Calculated properties

According to B2GP-PLYP-D3(BJ)//ωB97X-D3(BJ), the gas-phase dissociative ionization e⁻ + Hf(CF3)(OMe)3 → Hf(CF3)(OMe)2⁺ (rearranged) + OCH3 + 2 e⁻ (remark: not checked against measurements) has a thermochemical threshold E_th(0 K) of 10.23 eV.
At the r2SCAN-D4//ωB97X-D3(BJ) level, the gas-phase ion-pair formation e⁻ + BF3(OH2) → BF2(OH2)⁺ + F⁻ + e⁻ (remark: not checked against measurements) shows a thermochemical threshold E_th(0 K) of 9.80 eV.
According to ωB97M-V//ωB97X-D3(BJ), the gas-phase dissociative electron attachment e⁻ + AlH(OMe)2 → Al(OMe)2 + H⁻ (remark: not checked against measurements) has a thermochemical threshold E_th(0 K) of 2.99 eV.
According to B2GP-PLYP-D3(BJ)//ωB97X-D3(BJ), the gas-phase ion-pair formation e⁻ + NbH4 → NbH3⁺ + H⁻ + e⁻ (remark: not checked against measurements) has a thermochemical threshold E_th(0 K) of 10.19 eV.
At the CCSD(T)//ωB97X-D3(BJ) level, the gas-phase dissociative electron attachment e⁻ + Sn(NMe2) → Sn⁻ + NMe2 (remark: not checked against measurements) shows a thermochemical threshold E_th(0 K) of 1.34 eV.
According to ωB97M-V//ωB97X-D3(BJ), the gas-phase dissociative ionization e⁻ + AlHMe → AlH⁺ + CH3 + 2 e⁻ (remark: not checked against measurements) has a thermochemical threshold E_th(0 K) of 10.04 eV.
According to r2SCAN-D4//ωB97X-D3(BJ), the gas-phase dissociative ionization e⁻ + GaMe(OMe)2 → Ga(OMe)2⁺ + CH3 + 2 e⁻ (remark: not checked against measurements) has a thermochemical threshold E_th(0 K) of 10.47 eV.
According to r2SCAN-D4//ωB97X-D3(BJ), the electron-impact fragmentation of GaF₂Cl gas into the cation GaF₂⁺ and the atomic anion Cl⁻ (remark: not checked against measurements) has a thermochemical threshold E_th(0 K) of 9.88 eV.
At the ωB97M-V//ωB97X-D3(BJ) level, the gas-phase dissociative ionization e⁻ + CrO2HEt → CrO2Et + H⁺ + 2 e⁻ (remark: not checked against measurements; unsure, as CCSD(T) disagrees; the double hybrid and the other functionals disagree) shows a thermochemical threshold E_th(0 K) of 15.51 eV.
At the PBE0-D3(BJ)//ωB97X-D3(BJ) level, the gas-phase dissociative electron attachment e⁻ + MoCpCl(CO) → MoCl(CO)⁻ + Cp (remark: not checked against measurements) shows a thermochemical threshold E_th(0 K) of 2.28 eV.
At the CCSD(T)//ωB97X-D3(BJ) level, the gas-phase dissociative ionization e⁻ + BH3(thf) → BH3 + THF⁺ + 2 e⁻ (thf: tetrahydrofuran) (remark: not checked against measurements) shows a thermochemical threshold E_th(0 K) of 10.27 eV.
At the PBE0-D3(BJ)//ωB97X-D3(BJ) level, the gas-phase dissociative ionization e⁻ + CdCl → Cd + Cl⁺ + 2 e⁻ (remark: not checked against measurements) shows a thermochemical threshold E_th(0 K) of 14.98 eV.
According to PBE0-D3(BJ)//ωB97X-D3(BJ), the gas-phase dissociative electron attachment e⁻ + TeOBr → TeO + Br⁻ (remark: not checked against measurements) has a thermochemical threshold E_th(0 K) of -1.13 eV.
At the B2GP-PLYP-D3(BJ)//ωB97X-D3(BJ) level, the gas-phase ion-pair formation e⁻ + GaMe(OEt) → GaMe⁺ + OEt⁻ + e⁻ (remark: not checked against measurements) shows a thermochemical threshold E_th(0 K) of 8.52 eV.
According to r2SCAN-D4//ωB97X-D3(BJ), the gas-phase dissociative ionization e⁻ + SbH2(OEt) → SbH(OEt) + H⁺ + 2 e⁻ (remark: not checked against measurements) has a thermochemical threshold E_th(0 K) of 16.28 eV.
At the r2SCAN-D4//ωB97X-D3(BJ) level, the gas-phase dissociative electron attachment e⁻ + HfCl2(OiPr) → HfCl(OiPr) + Cl⁻ (remark: not checked against measurements; the spin-orbit correction may lower a closed shell slightly too much) shows a thermochemical threshold E_th(0 K) of 1.87 eV.
At the B2GP-PLYP-D3(BJ)//ωB97X-D3(BJ) level, the gas-phase dissociative electron attachment e⁻ + MoCpCl(CO)2 → MoCp(CO)2⁻ + Cl (remark: not checked against measurements; a ground state's spin is unsure) shows a thermochemical threshold E_th(0 K) of 2.14 eV.
According to ωB97M-V//ωB97X-D3(BJ), the O-loss channel forming ReO(NH₂)⁻ in DEA to gaseous ReO₂(NH₂) (remark: not checked against measurements; a ground state's spin is unsure) has a thermochemical threshold E_th(0 K) of 5.65 eV.
According to B2GP-PLYP-D3(BJ)//ωB97X-D3(BJ), the gas-phase dissociative ionization e⁻ + MoCl2(NMe2) → MoCl(NMe2) + Cl⁺ + 2 e⁻ (remark: not checked against measurements) has a thermochemical threshold E_th(0 K) of 17.25 eV.
According to r2SCAN-D4//ωB97X-D3(BJ), the gas-phase dissociative electron attachment e⁻ + F2 → F⁻ + F (parent molecule: fluorine) (remark: not checked against measurements) has a thermochemical threshold E_th(0 K) of -1.69 eV.
At the ωB97M-V//ωB97X-D3(BJ) level, the Cl-loss channel forming WF₃Cl⁻ in DEA to gaseous WF₃Cl₂ (remark: not checked against measurements) shows a thermochemical threshold E_th(0 K) of 0.93 eV.
According to CCSD(T)//ωB97X-D3(BJ), the gas-phase dissociative ionization e⁻ + InH(OMe) → In(OMe) + H⁺ + 2 e⁻ (remark: not checked against measurements) has a thermochemical threshold E_th(0 K) of 14.41 eV.
At the ωB97M-V//ωB97X-D3(BJ) level, gas-phase dissociative electron capture by [GaBr₃(thf)] producing a free Br atom and [GaBr₂(thf)]⁻ in the form of a weakly bound ion–molecule complex (thf: tetrahydrofuran) (remark: not checked against measurements) shows a thermochemical threshold E_th(0 K) of 1.06 eV.
According to r2SCAN-D4//ωB97X-D3(BJ), the gas-phase electron-impact dissociative ionization ClO₃F + e⁻ → F⁺ + ClO₃ + 2e⁻ (remark: not checked against measurements) has a thermochemical threshold E_th(0 K) of 20.23 eV.
According to PBE0-D3(BJ)//ωB97X-D3(BJ), the gas-phase dissociative ionization e⁻ + GaMe2(NEtMe) → GaMe2 + NEtMe⁺ (rearranged) + 2 e⁻ (remark: not checked against measurements) has a thermochemical threshold E_th(0 K) of 8.51 eV.
At the B2GP-PLYP-D3(BJ)//ωB97X-D3(BJ) level, the dissociation of an isolated RuO₂F molecule into RuOF and O⁻ upon capture of a free electron (remark: not checked against measurements; a ground state's spin is unsure; spin-contaminated) shows a thermochemical threshold E_th(0 K) of 3.70 eV.
At the B2GP-PLYP-D3(BJ)//ωB97X-D3(BJ) level, the gas-phase dissociative ionization e⁻ + WF5(OiPr) → WF5 + OiPr⁺ (rearranged) + 2 e⁻ (remark: not checked against measurements) shows a thermochemical threshold E_th(0 K) of 9.85 eV.
According to ωB97M-V//ωB97X-D3(BJ), the gas-phase dissociative electron attachment e⁻ + Ti(C5Me5)(OMe)3 → Ti(C5Me5)(OMe)2⁻ + OCH3 (remark: not checked against measurements; a ground state's spin is unsure) has a thermochemical threshold E_th(0 K) of 3.55 eV.
At the CCSD(T)//ωB97X-D3(BJ) level, the gas-phase dissociative electron attachment e⁻ + SbMe3 → SbMe2⁻ + CH3 (remark: not checked against measurements) shows a thermochemical threshold E_th(0 K) of 1.60 eV.
According to ωB97M-V//ωB97X-D3(BJ), the gas-phase dissociative ionization e⁻ + GeMe3(SMe) → GeMe2(SMe)⁺ + CH3 + 2 e⁻ (remark: not checked against measurements) has a thermochemical threshold E_th(0 K) of 9.48 eV.
At the B2GP-PLYP-D3(BJ)//ωB97X-D3(BJ) level, the gas-phase dissociative electron attachment e⁻ + MgMeCl → MgCl⁻ + CH3 (remark: not checked against measurements) shows a thermochemical threshold E_th(0 K) of 1.16 eV.
At the PBE0-D3(BJ)//ωB97X-D3(BJ) level, the gas-phase dissociative electron attachment e⁻ + nPr → C3H6 + H⁻ (parent molecule: propyl radical) (remark: not checked against measurements) shows a thermochemical threshold E_th(0 K) of 0.91 eV.